Relaxed structures from a DFT study of Mn substituting for Mo at the coincidence interface of tetragonal MoSi2(110) with β-Si3N4(0001)

They can include metastable forms and reference structures, such as a clean host or a free molecule. Learned potentials proposed many of the starting structures, and made any amorphous part.

A slab (MnMo17N32Si60, net moment 4.9 μB), relaxed in r2SCAN with the first 23 atoms held:
110
Lattice="6.7653 3.9183 0 -6.7868 3.9183 0 0 0 36.77" pbc="T T F"
N -0.237 2.461 15.292
N -4.623 2.764 15.269
Si 3.913 4.116 15.349
N -2.154 6.42 15.278
Si 1.504 2.248 15.356
Si 1.093 5.274 15.412
N 2.167 3.876 15.477
N 2.047 1.276 16.677
Si -4.085 3.576 16.692
N 4.467 5.071 16.654
Si -1.153 2.476 16.771
N -2.33 3.887 16.775
N 0.05 5.395 16.824
Si -1.728 5.633 16.766
Si 1.743 1.267 18.424
Si 4.189 4.919 18.395
Si -0.14 4.968 18.615
Si -2.494 3.752 18.793
Mo 1.912 6.416 18.927
Mo -0.333 2.449 19.139
Si 2.005 3.74 19.099
Si 6.443 3.812 19.066
Mo -2.563 6.351 19.054
Mn -3.477 4.645 5.847
N 2.201 3.895 6.477
Si 1.361 2.124 6.571
N -0.265 2.428 6.663
N -4.524 2.849 6.716
N -2.225 6.244 6.674
Si 3.844 3.794 6.92
Si 1.447 5.35 6.956
Si -1.24 2.408 7.997
N -2.344 3.851 8.007
N 4.444 4.86 8.11
N 0.187 5.305 8.127
Si -1.591 5.46 8.081
N 1.956 1.361 8.158
Si -4.125 3.676 8.185
N -0.33 2.412 9.542
N 2.192 3.853 9.53
Si 1.431 2.228 9.554
N -4.611 2.811 9.616
Si 3.967 4.022 9.598
Si 1.145 5.281 9.633
N -2.06 6.335 9.553
N 1.934 1.384 11.013
Si -1.298 2.435 10.988
Si -4.112 3.692 11.035
N -2.352 3.865 10.993
N 4.448 4.898 11.008
N 0.139 5.289 11.04
Si -1.625 5.475 11.013
N -0.31 2.427 12.434
N -2.105 6.36 12.436
Si 1.454 2.248 12.459
N -4.625 2.831 12.453
N 2.178 3.869 12.476
Si 3.942 4.056 12.463
Si 1.127 5.294 12.5
N 1.958 1.385 13.885
Si -1.285 2.447 13.893
Si -4.11 3.681 13.886
N -2.347 3.876 13.925
N 4.439 4.929 13.876
N 0.124 5.304 13.929
Si -1.638 5.502 13.896
Si -3.728 3.095 21.122
Si 3.069 1.779 21.211
Si 5.295 3.091 21.207
Si 0.798 5.725 21.199
Mo 0.807 0.475 21.292
Si -1.467 1.789 21.251
Si 0.804 3.096 21.254
Mo -1.462 4.404 21.27
Mo 3.048 4.415 21.295
Si -2.578 3.758 23.449
Si 1.931 1.135 23.497
Mo -0.33 2.446 23.524
Mo 4.189 2.445 23.532
Si 1.941 3.762 23.469
Si 6.458 3.756 23.469
Si -0.345 5.05 23.472
Si 4.177 5.056 23.505
Mo 1.927 6.363 23.509
Si -1.44 1.791 25.746
Si -3.724 3.103 25.73
Si 0.803 3.09 25.744
Si 0.799 5.724 25.733
Mo 0.811 0.487 25.759
Si 3.072 1.796 25.773
Si 5.318 3.095 25.773
Mo -1.455 4.401 25.771
Mo 3.056 4.41 25.776
Mo -0.313 2.429 28.004
Si -2.567 3.758 28.019
Si 1.946 3.766 28.025
Si -0.345 5.043 28.018
Si 4.167 5.051 28.02
Mo 1.914 6.381 28
Si 1.909 1.121 28.062
Mo 4.194 2.445 28.052
Si 6.48 3.769 28.069
Si -1.466 1.823 30.214
Si -3.7 3.069 30.211
Si 0.785 3.125 30.219
Mo -1.429 4.352 30.184
Mo 3.03 4.458 30.185
Si 0.815 5.685 30.213
Si 3.133 1.832 30.329
Si 5.255 3.058 30.33

A slab (MnMo17N32Si60, net moment 3 μB), relaxed in r2SCAN with the first 23 atoms held:
110
Lattice="6.7653 3.9183 0 -6.7868 3.9183 0 0 0 36.77" pbc="T T F"
N -0.237 2.461 15.292
N -4.623 2.764 15.269
Si 3.913 4.116 15.349
N -2.154 6.42 15.278
Si 1.504 2.248 15.356
Si 1.093 5.274 15.412
N 2.167 3.876 15.477
N 2.047 1.276 16.677
Si -4.085 3.576 16.692
N 4.467 5.071 16.654
Si -1.153 2.476 16.771
N -2.33 3.887 16.775
N 0.05 5.395 16.824
Si -1.728 5.633 16.766
Si 1.743 1.267 18.424
Si 4.189 4.919 18.395
Si -0.14 4.968 18.615
Si -2.494 3.752 18.793
Mo 1.912 6.416 18.927
Mo -0.333 2.449 19.139
Si 2.005 3.74 19.099
Si 6.443 3.812 19.066
Mo -2.563 6.351 19.054
Mn -0.102 0.077 6.416
N 2.22 3.859 6.544
Si 1.464 2.231 6.722
Si 4.029 4.033 6.692
N -1.775 6.573 6.748
N -0.221 2.132 6.77
N -4.961 2.912 6.757
Si 1.376 5.26 7.026
N -2.348 3.868 7.951
Si -1.299 2.43 8.065
Si -4.119 3.697 8.064
Si -1.605 5.488 8.056
N 2.075 1.432 8.175
N 4.334 4.983 8.158
N 0.143 5.122 8.195
N -2.069 6.355 9.548
Si 1.452 2.247 9.586
N -0.319 2.401 9.56
N -4.637 2.845 9.559
N 2.181 3.865 9.577
Si 3.946 4.045 9.578
Si 1.138 5.285 9.654
N 1.939 1.384 11.024
Si -1.301 2.431 10.997
Si -4.113 3.687 10.997
N -2.35 3.866 10.982
N 4.44 4.901 11.016
Si -1.635 5.487 11
N 0.131 5.306 11.059
N -0.31 2.425 12.442
N -4.622 2.832 12.439
N -2.113 6.359 12.439
Si 1.454 2.249 12.465
N 2.172 3.871 12.494
Si 3.938 4.059 12.46
Si 1.124 5.299 12.503
N 1.957 1.382 13.892
Si -1.288 2.446 13.891
Si -4.109 3.679 13.873
N -2.347 3.876 13.929
N 4.437 4.929 13.882
N 0.122 5.309 13.937
Si -1.639 5.503 13.889
Si -3.727 3.095 21.122
Si 3.069 1.778 21.21
Si 5.295 3.09 21.207
Si 0.799 5.724 21.198
Mo 0.807 0.475 21.292
Si -1.467 1.788 21.251
Si 0.805 3.095 21.253
Mo -1.462 4.404 21.27
Mo 3.049 4.415 21.295
Si -2.578 3.758 23.449
Si 1.932 1.135 23.497
Mo -0.33 2.446 23.523
Mo 4.189 2.445 23.532
Si 1.942 3.761 23.468
Si 6.459 3.756 23.469
Si -0.345 5.05 23.472
Si 4.177 5.055 23.504
Mo 1.928 6.362 23.509
Si -1.439 1.79 25.745
Si -3.724 3.103 25.73
Si 0.804 3.089 25.744
Si 0.799 5.723 25.732
Mo 0.811 0.487 25.759
Si 3.073 1.795 25.773
Si 5.318 3.095 25.772
Mo -1.454 4.4 25.771
Mo 3.056 4.41 25.776
Mo -0.313 2.428 28.003
Si -2.566 3.758 28.019
Si 1.946 3.766 28.024
Si -0.345 5.043 28.018
Si 4.167 5.051 28.02
Mo 1.915 6.38 28
Si 1.909 1.121 28.062
Mo 4.195 2.445 28.051
Si 6.48 3.769 28.068
Si -1.466 1.823 30.214
Si -3.7 3.069 30.211
Si 0.785 3.125 30.219
Mo -1.428 4.352 30.184
Mo 3.03 4.458 30.185
Si 0.815 5.686 30.213
Si 3.133 1.833 30.328
Si 5.255 3.058 30.329
